{"formula": "MgSeO4", "sg": "Cmcm", "xc": "G0W0@r2SCAN (with r2SCAN's spin-orbit coupling added)", "calculated direct QP gap (G₀W₀+SOC) [eV]": 7.16, "calculated difference between the direct and fundamental band gaps (G0W0+SOC) [eV]": 0.10}
{"formula": "RbLuF₄", "sg": "Pnma", "xc": "r²SCAN", "mean atomic volume [A^3/atom]": 16.4}
{"formula": "lutetium pyrosilicate", "sg": "P3̄1m", "xc": "r2SCAN0", "static ε_r": 7.1}
{"formula": "SrSnV₂WO₁₁", "sg": "Pc", "xc": "r²SCAN", "density [g/cm^3]": 4.73, "cohesion energy [eV/atom]": 5.86}
{"formula": "WBO₃", "sg": "P6₃/m", "xc": "r2SCAN+U", "modulus of rigidity (G) [GPa]": 32, "Young's modulus [GPa]": 82}
{"formula": "BiSc₇Se₁₂", "sg": "C2/m", "xc": "r²SCAN", "mean atomic volume [A^3/atom]": 25.4}
{"formula": "TiMoRu2", "sg": "Fm-3m", "case": "(211) surface", "xc": "GGA-PBEsol", "surface energy γ [J/m^2]": 2.39}
{"formula": "Pa₃Tc₂RhSn₃", "sg": "P6̄2m", "xc": "r²SCAN", "mean atomic volume [A^3/atom]": 21.1}